First-principles data

r²SCAN with HSE06 band edges gives the Ru$_{\mathrm{Ti}}$ defect in tausonite (SrTiO$_{3}$) (remark: less sure for a partly filled d or f shell; a charge may not be stable; the host's gap is unsure) a transition level above valence band (0/-1) of 2.41 eV, a transition level below conduction band (0/-1) of 0.92 eV, a transition level above valence band (-1/-2) of 2.55 eV and a transition level below conduction band (-1/-2) of 0.78 eV.
PBEsol on HSE06 geometries gives the Ru$_{\mathrm{Hf}}$ defect in monoclinic HfO$_{2}$ (charge -1, spin 1/2, about C1 symmetry, nucleus: O with 3 Hf at 2.13 to 2.23 Å and 1 Ru at 2.23 Å, 2.23 Å from the atom with the most spin) an isotropic ¹⁷O hyperfine coupling a of -7.31 MHz, an axial ¹⁷O hyperfine coupling b (A∥ = a + 2b) of -2.37 MHz, a quadrupole coupling eQVzz/h of ¹⁷O of -2.13 MHz and a net spin on the atom (in its Voronoi cell) of 0.015 electrons.
RPBE predicts that an O vacancy near the a-SiO$_{2}$/monolayer-MoS$_{2}$ interface (2.5 Å into the amorphous SiO2 from interface 1, total charge 0, reaction: Si-Si + HF → Si-F + H-Si) (remark: one path at one site in one model; not checked against measurements) has a forward barrier of 1.00 eV, a reverse barrier of 3.38 eV and a reaction energy (final less initial state) of -2.38 eV.
DFT (LDA) predicts that boron-doped Al$_{0.67}$Sc$_{0.33}$N, hexagonal BN-like polymorph with planarity enforced, 8.33% cation-site doping (ε$_{xx}$ = ε$_{yy}$ = -1% referred to the wurtzite phase's (0001) plane, one SQS realization, Al$_{28}$Sc$_{16}$B$_{4}$N$_{48}$) (remark: not checked against measurements) has an energy relative to the wurtzite film of 188.7 meV per formula unit.
transition-state theory on PBE0-D3(BJ) gives the gas-phase reaction CoI2 + SiH4 → CoHI + SiH3I (remark: not checked against measurements; the saddle lies below the separated products; spin-orbit coupling is treated only roughly; oxidative addition wasn't searched) a log10 of the rate per molecule in s⁻¹ under 100 Pa of the co-reactant (200 °C) of -3.6, a log10 of the rate per molecule in s⁻¹ under 100 Pa of the co-reactant (300 °C) of -2.2 and a log10 of the rate per molecule in s⁻¹ under 100 Pa of the co-reactant (400 °C) of -1.3.
transition-state theory on rev-vdW-DF2//r²SCAN+rVV10 predicts that the reaction Ru(dmbd)(CO)3 → Ru(dmbd)(CO)2* + CO (Ru(dmbd)(CO)3 = tricarbonyl(2,3-dimethylbutadiene)ruthenium) on AlN(0001) with 3/4 ML NH$_{2}$ and 1/4 ML NH$_{3}$ on the top-layer Al atoms (1.00 nm² surface unit cell, gas-phase pressure of 10 Pa) (remark: not checked against measurements; the polar slab has an unscreened field) has a Arrhenius activation energy of desorption of the gaseous product (250 °C) of 0.11 eV and a log10 of the rate constant of desorption of the gaseous product in s⁻¹ (250 °C) of 12.7.
RPBE ΔSCF on r²SCAN+rVV10 geometries gives a surface Al atom (bonded to 6 Ni and 2 Al, and to N of the adsorbate; 0.2 Å above the adsorbate-free surface's top heavy atom) beside intact adsorbed HNMe2 on pristine NiAl (110) facet (coverage 1.08 × 10¹⁴ cm⁻²) (remark: its lab check passed, but had no case like this) a core-level Al 2p3/2 binding-energy shift (relative to the substrate's own line) of 0.30 eV.
optB88-vdW//rev-vdW-DF2 gives scission of SiF$_{2}$* into SiF* and F* on Si-terminated MnP-type RhSi(011) (cell axes ordered b < a < c) (remark: not checked against measurements) a reaction energy (each species adsorbed separately) of 0.12 eV.
HISS + transition-state theory with r²SCAN prefactors predicts that an O vacancy in amorphous In-Ga-Zn oxide (In:Ga:Zn = 4:1:1) (174-atom sample no. 3) (remark: a learned potential made the glass; not checked against measurements) has an activation energy of the defect's diffusivity (charge +2, 100 to 400 °C) of 0.98 eV and a log10 of the diffusivity's Arrhenius prefactor in cm²/s (charge +2, 100 to 400 °C) of -1.6.
r²SCAN+rVV10 predicts that a free-standing (001) slab of tetragonal (P42/nmc) Hf$_{0.5}$Zr$_{0.5}$O$_{2}$ with 6 cation layers (Miller indices referred to a 3.6 × 3.6 × 5.2 Å cell, alternating Hf and Zr planes, 3 H$_{2}$O adsorbed per 26 Å² cell on each surface) (remark: this method missed its lab check; the film left that phase as it relaxed, and what it became depends on the search) has an energy change from the bare film (per H2O taken up, negative if favorable) of -1.261 eV.
LAK on r²SCAN geometries predicts that an O atom (neighbours Ga at 1.81 Å (which has 4 O), Ga at 1.89 Å (4 O), In at 2.18 Å (6 O); 2.69 Å from the defect) at an O vacancy (charge +1; the missing O was bonded to 2 Ga and 1 Zn; nearest metals Ga at 1.8 Å, Ga at 1.8 Å, Zn at 2.2 Å, Ga at 3.2 Å and In at 3.4 Å) in low-density amorphous InGaZnO$_{4}$ (5.24 g/cm³) (remark: not checked against measurements; a learned potential made the glass; this form is never the stable one in HSE06) has an isotropic ¹⁷O hyperfine coupling of -54.2 MHz, a principal ¹⁷O hyperfine value (smallest in size) of -42.3 MHz, a principal ¹⁷O hyperfine value (middle in size) of -42.8 MHz and a principal ¹⁷O hyperfine value (largest in size) of -77.5 MHz.
RPBE ΔSCF on r²SCAN+rVV10 geometries predicts that a surface Ir atom (bonded to 9 Ir, and to F of the adsorbate; 1.2 Å below the adsorbate-free surface's top heavy atom) beside reacted CF2 (split into CF (on Ir and O) and F (on Ir)) on Ir(111)-(2×2)-O (θ = 1/4, fcc sites) (coverage 0.98 × 10¹⁴ cm⁻²) (remark: its lab check passed, but had no case like this; other products may be lower) has a core-level Ir 4f7/2 binding energy (from the Fermi level, calibrated to one measured line) of 60.80 eV and a core-level Ir 4f7/2 binding-energy shift (relative to the substrate's own line) of -0.01 eV.
scalar-relativistic PBE0 predicts that an isolated pair of neutral S and In atoms (lowest electronic state found, relative to the separate atoms) (remark: not checked against measurements) has an interaction energy (0.25 Å apart) of 8326.0 eV, an interaction energy (0.3 Å apart) of 5554.8 eV, an interaction energy (0.35 Å apart) of 3833.2 eV, an interaction energy (0.4 Å apart) of 2685.5 eV, an interaction energy (0.5 Å apart) of 1434.1 eV and an interaction energy (0.6 Å apart) of 841.8 eV.
transition-state theory on rev-vdW-DF2//r²SCAN+rVV10 gives the reaction RuO4 → RuO3* + O* at a full inhibitor layer of trichloro(propyl)silane (bound by Si(nPr)Cl3 → SiC3H7Cl* + 2 Cl*; 1.3 per nm²), less one molecule per cell, on clean Ru(0001) surface (1.57 nm² surface unit cell, gas-phase pressure of 10 Pa) (remark: not checked against measurements; from a constrained structure, not a true saddle; its electronic state is in doubt; with estimated vibrations) a log10 of the net rate per site in s⁻¹, ignoring competing reactions (150 °C) of 4.3, a log10 of the net rate per site in s⁻¹, ignoring competing reactions (250 °C) of 4.2 and a log10 of the net rate per site in s⁻¹, ignoring competing reactions (350 °C) of 4.1.
transition-state theory on rev-vdW-DF2//r²SCAN+rVV10 predicts that the reaction SiCl4(g) → SiCl3* + Cl* (dissociative adsorption) at two neighbouring atoms of a step's edge (bare Si and bare Si) on 4H-SiC(000-1) with bilayer-height steps and H termination away from the reaction site (cell cross-section 2.62 nm² parallel to the surface) (remark: r2SCAN+rVV10 missed its lab check on barriers; a spin crossing wasn't calculated; its electronic state is in doubt) has a log10 of the rate constant of crossing the barrier in s⁻¹ (from the adsorbed state, 1100 °C) of 11.9.
DFT (r2SCAN) predicts that H$_{\mathrm{i}}$-C$_{\mathrm{i}}$ in diamond (C) (charge +1, Cs symmetry, local vibrational mode: the 2nd highest of 6 found about its light atoms) has an isotope shift of the harmonic wavenumber (D in place of the defect's H) of -24.3 cm-1, a harmonic H/D wavenumber ratio (D in place of the defect's H) of 1.013, an isotope shift of the harmonic wavenumber (¹³C in place of ¹²C at the defect's C) of -11.7 cm-1 and an isotope shift of the harmonic wavenumber (¹³C in place of ¹²C at a C 1.30 Å from the defect's C) of -18.6 cm-1.